[DFT-r2SCAN] bismuth triborate (BiB3O6) in Pca21: frequency of the strongest IR mode = 1247 cm⁻¹, intensity of the strongest infrared line = 880 km/mol, total infrared absorption intensity = 11241 km/mol, highest polar longitudinal optical phonon frequency = 1331 cm⁻¹
[r2SCAN and PBEsol+U] copper chromium disulfide (CuCrS2) in R3m: frequency of the strongest IR mode = 315 cm⁻¹, intensity of the strongest infrared line = 546 km/mol, total infrared absorption intensity = 917 km/mol, highest polar longitudinal optical phonon frequency = 410 cm⁻¹
[r2SCAN+U and HSE06] Ag2CrF5 in Immm: frequency of the strongest IR mode = 503 cm⁻¹, intensity of the strongest infrared line = 597 km/mol, total infrared absorption intensity = 2044 km/mol, highest polar longitudinal optical phonon frequency = 624 cm⁻¹
[DFT-r2SCAN] CaSnO3 in Cmcm: frequency of the strongest IR mode = 318 cm⁻¹, intensity of the strongest infrared line = 788 km/mol, total infrared absorption intensity = 3480 km/mol, highest polar longitudinal optical phonon frequency = 725 cm⁻¹
[r2SCAN+rVV10 and r2SCAN] PbBi4Te7 in P-3m1: frequency of the strongest IR mode = 60 cm⁻¹, intensity of the strongest infrared line = 4806 km/mol, total infrared absorption intensity = 5989 km/mol, highest polar longitudinal optical phonon frequency = 142 cm⁻¹
[DFT-r2SCAN] BaAg2GeF8 in P2/m: frequency of the strongest IR mode = 597 cm⁻¹, intensity of the strongest infrared line = 365 km/mol, total infrared absorption intensity = 2500 km/mol, highest polar longitudinal optical phonon frequency = 635 cm⁻¹
[DFT-r2SCAN] AuScO3 in Cmmm: frequency of the strongest IR mode = 411 cm⁻¹, intensity of the strongest infrared line = 1350 km/mol, total infrared absorption intensity = 4642 km/mol, highest polar longitudinal optical phonon frequency = 725 cm⁻¹
[DFT-r2SCAN] CaInAlS4 in Cmcm: frequency of the strongest IR mode = 426 cm⁻¹, intensity of the strongest infrared line = 624 km/mol, total infrared absorption intensity = 2988 km/mol, highest polar longitudinal optical phonon frequency = 502 cm⁻¹
[r2SCAN and HSE06] SrCuF6 in P-1: frequency of the strongest IR mode = 460 cm⁻¹, intensity of the strongest infrared line = 383 km/mol, total infrared absorption intensity = 1441 km/mol, highest polar longitudinal optical phonon frequency = 656 cm⁻¹
[DFT-r2SCAN] RbBa2(N3)5 in P2/c: frequency of the strongest IR mode = 2156 cm⁻¹, intensity of the strongest infrared line = 3463 km/mol, total infrared absorption intensity = 11735 km/mol, highest polar longitudinal optical phonon frequency = 2208 cm⁻¹
[r2SCAN+U and HSE06] CaScMo2O8 in I-4: frequency of the strongest IR mode = 677 cm⁻¹, intensity of the strongest infrared line = 3629 km/mol, total infrared absorption intensity = 12985 km/mol, highest polar longitudinal optical phonon frequency = 887 cm⁻¹
[DFT-r2SCAN] Ca2Hf7O16 in R-3: frequency of the strongest IR mode = 296 cm⁻¹, intensity of the strongest infrared line = 5643 km/mol, total infrared absorption intensity = 24797 km/mol, highest polar longitudinal optical phonon frequency = 745 cm⁻¹
[DFT-r2SCAN] CsZn4(BO3)(PO4)2 in P21/m: frequency of the strongest IR mode = 1091 cm⁻¹, intensity of the strongest infrared line = 1914 km/mol, total infrared absorption intensity = 11336 km/mol, highest polar longitudinal optical phonon frequency = 1326 cm⁻¹
[DFT-r2SCAN] Al3RhS6 in R-3: frequency of the strongest IR mode = 361 cm⁻¹, intensity of the strongest infrared line = 3011 km/mol, total infrared absorption intensity = 5997 km/mol, highest polar longitudinal optical phonon frequency = 438 cm⁻¹
[DFT-r2SCAN] RbSc(SeO3)2 in P63mc: frequency of the strongest IR mode = 682 cm⁻¹, intensity of the strongest infrared line = 2520 km/mol, total infrared absorption intensity = 7768 km/mol, highest polar longitudinal optical phonon frequency = 918 cm⁻¹
[r2SCAN+rVV10 and r2SCAN] Sn5O6 in P21/c: frequency of the strongest IR mode = 445 cm⁻¹, intensity of the strongest infrared line = 3373 km/mol, total infrared absorption intensity = 9977 km/mol, highest polar longitudinal optical phonon frequency = 678 cm⁻¹
[r2SCAN+rVV10 and r2SCAN] Ca2ZnBiAs in P21/m: frequency of the strongest IR mode = 188 cm⁻¹, intensity of the strongest infrared line = 393 km/mol, total infrared absorption intensity = 1549 km/mol, highest polar longitudinal optical phonon frequency = 287 cm⁻¹
[DFT-r2SCAN] Ag3GeF7 in Cm: frequency of the strongest IR mode = 592 cm⁻¹, intensity of the strongest infrared line = 297 km/mol, total infrared absorption intensity = 2143 km/mol, highest polar longitudinal optical phonon frequency = 634 cm⁻¹
[DFT-r2SCAN] Cs2MgH4 in I4/mmm: frequency of the strongest IR mode = 500 cm⁻¹, intensity of the strongest infrared line = 9203 km/mol, total infrared absorption intensity = 12787 km/mol, highest polar longitudinal optical phonon frequency = 1101 cm⁻¹
[DFT-r2SCAN] apatite-type barium chlorophosphate: frequency of the strongest IR mode = 996 cm⁻¹, intensity of the strongest infrared line = 4928 km/mol, total infrared absorption intensity = 12397 km/mol, highest polar longitudinal optical phonon frequency = 1078 cm⁻¹
[DFT-r2SCAN] AgRhF4 in C2/c: frequency of the strongest IR mode = 478 cm⁻¹, intensity of the strongest infrared line = 308 km/mol, total infrared absorption intensity = 1168 km/mol, highest polar longitudinal optical phonon frequency = 582 cm⁻¹
[DFT-r2SCAN] Mg3SeS2 in Cc: frequency of the strongest IR mode = 326 cm⁻¹, intensity of the strongest infrared line = 421 km/mol, total infrared absorption intensity = 2112 km/mol, highest polar longitudinal optical phonon frequency = 411 cm⁻¹
[r2SCAN+rVV10 and r2SCAN] Bi3GaS6 in Cmc21: frequency of the strongest IR mode = 175 cm⁻¹, intensity of the strongest infrared line = 1291 km/mol, total infrared absorption intensity = 8104 km/mol, highest polar longitudinal optical phonon frequency = 373 cm⁻¹
[r2SCAN+U and HSE06] Sr3CaMn2O8 in P4mm: frequency of the strongest IR mode = 328 cm⁻¹, intensity of the strongest infrared line = 6417 km/mol, total infrared absorption intensity = 18992 km/mol, highest polar longitudinal optical phonon frequency = 779 cm⁻¹
[DFT-r2SCAN] Ba(OCN)I in Pnma: frequency of the strongest IR mode = 2250 cm⁻¹, intensity of the strongest infrared line = 1413 km/mol, total infrared absorption intensity = 2197 km/mol, highest polar longitudinal optical phonon frequency = 2288 cm⁻¹
[DFT-r2SCAN] barium tetrafluoroborate (Ba(BF4)2) in C2/m: frequency of the strongest IR mode = 1083 cm⁻¹, intensity of the strongest infrared line = 1652 km/mol, total infrared absorption intensity = 4768 km/mol, highest polar longitudinal optical phonon frequency = 1215 cm⁻¹
[DFT-r2SCAN] beta-Y2NCl3 in C2/m: frequency of the strongest IR mode = 393 cm⁻¹, intensity of the strongest infrared line = 1071 km/mol, total infrared absorption intensity = 2995 km/mol, highest polar longitudinal optical phonon frequency = 608 cm⁻¹
[r2SCAN+rVV10 and r2SCAN] BiSb3Te6 in R-3m: frequency of the strongest IR mode = 59 cm⁻¹, intensity of the strongest infrared line = 3339 km/mol, total infrared absorption intensity = 7919 km/mol, highest polar longitudinal optical phonon frequency = 160 cm⁻¹
[DFT-r2SCAN] Sm2O2S in P-3m1: frequency of the strongest IR mode = 361 cm⁻¹, intensity of the strongest infrared line = 1852 km/mol, total infrared absorption intensity = 3772 km/mol, highest polar longitudinal optical phonon frequency = 544 cm⁻¹
[r2SCAN+rVV10 and r2SCAN] Sb2SeS2 in C2/m: frequency of the strongest IR mode = 96 cm⁻¹, intensity of the strongest infrared line = 708 km/mol, total infrared absorption intensity = 2772 km/mol, highest polar longitudinal optical phonon frequency = 317 cm⁻¹
[r2SCAN+rVV10 and r2SCAN] AgPSe2 in P212121: frequency of the strongest IR mode = 299 cm⁻¹, intensity of the strongest infrared line = 225 km/mol, total infrared absorption intensity = 527 km/mol, highest polar longitudinal optical phonon frequency = 382 cm⁻¹
[DFT-r2SCAN] layered perovskite LiLaTiO4: frequency of the strongest IR mode = 299 cm⁻¹, intensity of the strongest infrared line = 2578 km/mol, total infrared absorption intensity = 8607 km/mol, highest polar longitudinal optical phonon frequency = 886 cm⁻¹